Calculated properties

BaMg2Sb2 (No. 139), carriers: holes by a calculation of masses (PBEsol's bands fitted to HSE06's, with spin-orbit coupling) -> assured HSE06 complexity factor for holes 3, minimum vertical separation between the two highest valence bands near the VBM (HSE06) 0.26 eV
CaIn3P3 (P3m1) by HSE06 -> assured HSE06 complexity factor for holes 2.6, assured hole DOS mass mdh calculated with the HSE06 hybrid functional 0.45 mₑ, minimum direct CB1–CB2 splitting near the CBM (HSE06, up to 5 eV) 0.4 eV, HSE06 max(⟨me*⟩, ⟨mh*⟩) 0.24 mₑ
Ca3PN (Pm-3m) by HSE06 -> assured HSE06 complexity factor for holes 1.7, assured hole DOS mass mdh calculated with the HSE06 hybrid functional 0.64 mₑ, minimum direct CB1–CB2 splitting near the CBM (HSE06, up to 5 eV) 0 eV, HSE06 max(⟨me*⟩, ⟨mh*⟩) 0.45 mₑ